[DFT (PBEsol)] W2MoSi6 (C2/m, monoclinic): density of states N(E) averaged over approximately EF ± 0.2 eV = 0.085 states/eV per atom
[PET-OMat-S (machine-learned potential)] C15 ZrMo2, Hf atom occupying a Zr lattice site, 1 in every 8 substituted: substitution energy E_sub = -0.08 eV
[DFT (PBEsol)] TiNbC2(11-20) surface (R-3m, rhombohedral), 9.3 Å slab: density of states N(E) averaged over approximately EF ± 0.2 eV = 0.361 states/eV per atom
[r2SCAN meta-GGA] HfVSe4(001) surface (P2_1/c, monoclinic), 8.9 Å slab (remark: doubtful: it includes the strain energy of another functional's geometry): E_surf = 0.65 J/m2
[r2SCAN meta-GGA] Ag4In7Bi (Amm2, orthorhombic) (remark: doubtful: the k-mesh, or the interpolation on it, may be too coarse): lattice constant a = 9.803 Å, unit cell dimension b = 5.778 Å, lattice parameter c = 9.777 Å
[r2SCAN meta-GGA] Hf2Au(001) surface (I4/mmm, tetragonal), 11.5 Å slab (remark: doubtful: it includes the strain energy of another functional's geometry): E_surf = 3.02 J/m2
[DFT (PBEsol)] TiTaCo2Si2(100) surface (Pmn2_1, orthorhombic), 3.6 Å slab: density of states N(E) averaged over approximately EF ± 0.2 eV = 0.945 states/eV per atom
[PW91] ZrTaC2 (P4/mmm, tetragonal): density of states N(E) averaged over approximately EF ± 0.2 eV = 0.289 states/eV per atom, avg. Fermi velocity vF = 7.350 10⁵ m/s
[DFT (PBEsol)] AlCu (P-1, triclinic), Pb atom occupying an Al lattice site (next to 5 Al and 6 Cu), 1 in every 15 substituted: density of states N(E) averaged over approximately EF ± 0.4 eV = 0.232 states/eV per atom
[DFT (PBE)] InGa2Al2As5(010) surface (Cm, monoclinic), 6.2 Å slab: mean nearest-neighbor separation = 2.493 Å, height difference between the highest and lowest nuclei in the film = 4.792 Å, shortest interatomic distance = 2.451 Å
[PET-OMat-S (machine-learned potential)] In2GaP3 (I-4m2), neutral Ga-on-P antisite (next to 2 Ga and 2 In), under -1% of biaxial strain in the (001) plane (on the ordered crystal's own axes), 30-atom cell, from the pure elements: formation enthalpy = 2.02 eV
[Stillinger-Weber (force field)] HgZnSe2 (P63mc) (remark: without LO-TO splitting): highest Γ-point phonon frequency = 317 1/cm
[PET-MAD-S 1.6 (machine-learned potential)] 4H-Ag (P63/mmc), (0001) surface, 16.3 Å film: E_surf = 0.91 J/m2; vs lab value: Ag (Fm-3m): mean surface energy 1.14 J/m²
[PW91] Ga6Te3SeS2, neutral Ga monovacancy (next to 1 Ga and 3 Te) in a sheet, 36-atom supercell, elemental reference states (remark: doubtful: it includes the strain energy of another functional's geometry): formation enthalpy = 1.13 eV
[DFT (PBEsol)] c-BN(110) surface, 12.7 Å slab: VBM depth below vacuum = 6.72 eV
[DFT (PBEsol)] VPO5 (C2/m, monoclinic), Ge atom occupying a P lattice site, 1 in every 4 substituted (remark: doubtful: the moment doesn't fit the electron count, so bands are partly filled on this k-mesh): computed max. energy gap near EF = 1.704 eV, computed electronic gap between occupied and empty levels = 0.000 eV